Simulation summary

According to r2SCAN ΔSCF on HSE06 geometries, a Si atom (bonded to 3 O at 1.60 to 1.61 Å and 1 F at 1.60 Å; bonded to the added F; 2.6 Å into the amorphous SiO2 from the interface at the Si face (0001) of 4H-SiC) at an O vacancy with added F (charge 0; spin moment 1 μB; 1.0 Å into the amorphous SiO2 from the interface at the Si face (0001) of 4H-SiC) in a stack of SiO2 on the polar faces of 4H-SiC (remark: atoms' shifts narrowly missed their lab check; one small model of the interface; the mean of any spin-split line; the frozen core made Si's shifts 12% too large in test molecules; includes this model's interface dipole) has a Si 2p core-level shift relative to the mean binding energy inside defect-free 4H-SiC of 3.14 eV.